Computed values

With PBEsol, we obtain for InB3N4 in P-43m (+1% biaxial strain in the (111) plane) an energy relative to the unstrained cell of 2.502 meV/atom and a mean in-plane stress, positive in tension of 5.348 GPa.
Calculations on epsilon-indium(II) selenide (+1.12% [11̄00]/[0001] shear strain) with r2SCAN+D3(BJ) yield an energy relative to the unstrained cell of 0.107 meV/atom and a shear stress of 0.103 GPa.
Calculations on ordered AlAs₀.₂Sb₀.₈ in #160 (+2.25% [0001]/[112̄0] shear strain) with PBEsol yield an energy relative to the unstrained cell of 1.180 meV/atom and a shear stress of 0.603 GPa.
With vdW-DF2, we obtain for Ca2In2S5 in P-3m1 (+1.6% biaxial strain in the (0001) plane, other dimensions held) an energy relative to the unstrained cell of 3.867 meV/atom and a mean in-plane stress, positive in tension of 1.455 GPa.
With rVV10, we obtain for ordered Bi₂Te₁.₅S₁.₅ in #31 (+0.75% [010]/[100] shear strain) an energy relative to the unstrained cell of 0.005 meV/atom and a shear stress of 0.006 GPa.
With PBEsol, we obtain for C₂CaN₂Se₂ in #15 (+1.2% [010] uniaxial strain) an energy relative to the unstrained cell of 0.262 meV/atom and a uniaxial stress, positive in tension of 0.386 GPa.
Calculations on Cu₂NiSc₃ in #65 (+3% equibiaxial strain in (001), other strain components zero) with PET-OMat-S (machine-learned potential) yield an energy relative to the unstrained cell of 17.89 meV/atom and a mean in-plane stress, positive in tension of 5.411 GPa.
Calculations on magnesium selenate in #82 ((001) in-plane biaxial strain of -1.5%) with MS0 yield an energy relative to the unstrained cell of 0.698 meV/atom and a mean in-plane stress, positive in tension of -0.221 GPa.
With MACE-MPA-0+D3(BJ) (machine-learned potential), we obtain for AgCaClSe in #166 ((0001) in-plane biaxial strain of +3%) an energy relative to the unstrained cell of 8.091 meV/atom and a mean in-plane stress, positive in tension of 1.742 GPa.
Calculations on CSi₃Sn₂ in #44 (+1.5% equibiaxial strain in (100), other strain components zero) with PET-OMAD-S (machine-learned potential) yield an energy relative to the unstrained cell of 5.573 meV/atom and a mean in-plane stress, positive in tension of 2.841 GPa.
With r2SCAN, we obtain for ordered In₀.₂₅Al₀.₇₅Sb₀.₅As₀.₅ in #8 ((010) in-plane biaxial strain of +0.8%) an energy relative to the unstrained cell of 1.356 meV/atom and a mean in-plane stress, positive in tension of 0.985 GPa.
With rVV10, we obtain for AlBaGaSe₄ in #125 (+1.5% equibiaxial strain in (001), other strain components zero) an energy relative to the unstrained cell of 2.708 meV/atom and a mean in-plane stress, positive in tension of 0.936 GPa.
Calculations on B8 baria (+2% equibiaxial strain in (101̄0), other strain components zero) with rigid-ion Morse (force field) yield an energy relative to the unstrained cell of 6.888 meV/atom and a mean in-plane stress, positive in tension of 2.528 GPa.
With PBEsol, we obtain for Li7TaO6 in R3 (+2.4% biaxial strain in the (0001) plane) an energy relative to the unstrained cell of 5.553 meV/atom and a mean in-plane stress, positive in tension of 3.900 GPa.
With rigid-ion Morse (force field), we obtain for rhombohedral BaTiO3 in R3m (+1% uniaxial strain along [11-20]) (remark: doubtful) an energy relative to the unstrained cell of 0.891 meV/atom and a uniaxial stress, positive in tension of 2.217 GPa.
With MACE-MPA-0 (machine-learned potential), we obtain for BaAl2O4 in Ama2 (+2% biaxial strain in the (001) plane) an energy relative to the unstrained cell of 6.640 meV/atom and a mean in-plane stress, positive in tension of 3.338 GPa.
Calculations on zinc-blende Si₀.₅Ge₀.₅ (+1.5% equibiaxial strain in (111), other strain components zero) with WC yield an energy relative to the unstrained cell of 6.036 meV/atom and a mean in-plane stress, positive in tension of 2.923 GPa.
With PBEsol, we obtain for ordered ZnS₀.₅Te₀.₅ in #156 (+1.5% [0001] uniaxial strain) an energy relative to the unstrained cell of 1.386 meV/atom and a uniaxial stress, positive in tension of 1.542 GPa.
With BEEF-vdW, we obtain for ordered LiIn₀.₅Al₀.₅Se₀.₅S₁.₅ in #1 ((001) in-plane biaxial strain of +0.8%) an energy relative to the unstrained cell of 0.340 meV/atom and a mean in-plane stress, positive in tension of 0.332 GPa.
With r2SCAN, we obtain for germanium disulphide in #152 ((0001) in-plane biaxial strain of +1.5%) an energy relative to the unstrained cell of 2.063 meV/atom and a mean in-plane stress, positive in tension of 0.912 GPa.
With PBEsol, we obtain for ordered In₀.₇₅Al₀.₂₅P₀.₇₅As₀.₂₅ in #38 ((010) in-plane biaxial strain of -2.4%) an energy relative to the unstrained cell of 11.87 meV/atom and a mean in-plane stress, positive in tension of -3.236 GPa.
Calculations on MoTa₄ in #166 (+1.5% [112̄0] uniaxial strain) with EAM (force field) yield an energy relative to the unstrained cell of 2.641 meV/atom and a uniaxial stress, positive in tension of 3.260 GPa.
With PBEsol, we obtain for Ba₂HfSe₄ in #139 ((001) in-plane biaxial strain of +0.5%) an energy relative to the unstrained cell of 0.436 meV/atom and a mean in-plane stress, positive in tension of 0.585 GPa.
With r2SCAN-L, we obtain for ordered Ge₀.₇₅Si₀.₂₅ in #115 (-1.5% [001] uniaxial strain) an energy relative to the unstrained cell of 2.856 meV/atom and a uniaxial stress, positive in tension of -2.045 GPa.
Calculations on alpha-beryllium monoxide (+5.4% [0001]/[11̄00] shear strain) with PET-OMAD-S (machine-learned potential) yield an energy relative to the unstrained cell of 7.933 meV/atom and a shear stress of 6.915 GPa.
Calculations on chalcopyrite zinc germanium diarsenide in #122 (-1% [100] uniaxial strain) with r2SCAN yield an energy relative to the unstrained cell of 0.557 meV/atom and a uniaxial stress, positive in tension of -0.786 GPa.
With PBEsol, we obtain for hexagonal diamond elemental silicon in #194 (-1% [0001] uniaxial strain) an energy relative to the unstrained cell of 1.285 meV/atom and a uniaxial stress, positive in tension of -2.018 GPa.
Calculations on SnC in P42/mnm (-0.5% uniaxial strain along [001]) with r2SCAN+D3(BJ)-ATM yield an energy relative to the unstrained cell of 0.337 meV/atom and a uniaxial stress, positive in tension of -1.294 GPa.
With LDA, we obtain for Mg3ZnO4 in Pm-3m (-1% biaxial strain in the (001) plane) an energy relative to the unstrained cell of 2.140 meV/atom and a mean in-plane stress, positive in tension of -3.852 GPa.
Calculations on ordered In₀.₅Al₀.₅P₀.₇₅As₀.₂₅ in #115 (ε = +3% along [110], all other strain components zero) with mBEEF yield an energy relative to the unstrained cell of 7.025 meV/atom and a uniaxial stress, positive in tension of 3.284 GPa.
Calculations on ordered YSc₀.₅In₀.₅N₂ in #99 (+2% equibiaxial strain in (001), other strain components zero) with SCAN yield an energy relative to the unstrained cell of 12.78 meV/atom and a mean in-plane stress, positive in tension of 7.357 GPa.
With PET-OMat-S (machine-learned potential), we obtain for zinc-blende CdSe in F-43m (-0.8% uniaxial strain along [111]) an energy relative to the unstrained cell of 0.321 meV/atom and a uniaxial stress, positive in tension of -0.434 GPa.